Computed values

According to DFT-PBEsol, SrZnCuGe2 (I-4m2) (remark: without LO-TO splitting) has a highest Γ-point phonon frequency of 225 1/cm.
According to DFT-HSE06, Hf2N2Se (Immm) has a computed energy band gap of 2.92 eV.
At the DFT-r2SCAN level, Sb5AlN3P3 (P3m1) (on the lattice of In5AlN3P3) shows an average nearest-neighbor distance ⟨d_NN⟩ of 2.257 angstrom and a mean first-shell distance ⟨R⟩ for the Sb site of 2.346 angstrom.
According to DFT-PBEsol, TaWSi2As2 (P4mm) has a basal-plane ρλ of 18.72 10⁻¹⁶ Ω m², a ρλ along the c-axis of 29.71 10⁻¹⁶ Ω m², a Poisson's ratio ν_H in the Hill approximation of 0.240, a polycrystalline longitudinal sound velocity of 5.747 km s⁻¹, a S-wave velocity of the polycrystalline material of 3.362 km s⁻¹ and a Debye temperature from elastic constants of 445.4 K.